According to a thermal average over PBEsol's bands (fitted to HSE06's, with spin-orbit coupling), Y₄C₃ (I4̄3d, no. 220) (carriers: electrons) has a m*_cond (electrons, HSE06 bands) of 0.358 m₀.

According to a thermal average over PBEsol's bands (fitted to HSE06's), Ge₃SiO₈ (Immm, no. 71) (carriers: electrons) has a m*_cond (electrons, HSE06 bands) of 0.320 m₀.

At the a thermal average over PBEsol's bands (fitted to HSE06's) level, chalcopyrite zinc germanium dinitride (carriers: electrons) shows a m*_cond (electrons, HSE06 bands) of 0.216 m₀.

According to a thermal average over PBEsol's bands (fitted to HSE06's), Cd₂MgPrCsS₅ (P3m1, no. 156) (carriers: electrons) has a m*_cond (electrons, HSE06 bands) of 0.330 m₀.

According to a thermal average over PBEsol's bands (fitted to HSE06's), cadmium phosphorus triselenide (R3̄, no. 148) has a m*_cond (electrons, HSE06 bands) of 0.214 m₀.

According to a thermal average over PBEsol's bands (fitted to HSE06's, with spin-orbit coupling), MoWSe₄ (P6̄m2, no. 187) (carriers: electrons) has a m*_cond (electrons, HSE06 bands) of 0.587 m₀.

According to a thermal average over PBEsol's bands (fitted to HSE06's), germanium(IV) oxide (Pa3̄, no. 205) (carriers: electrons) has a m*_cond (electrons, HSE06 bands) of 0.226 m₀.

At the a thermal average over PBEsol's bands (fitted to HSE06's) level, SmBiO3 (R-3) (carriers: electrons) shows a m*_cond (electrons, HSE06 bands) of 0.645 m₀.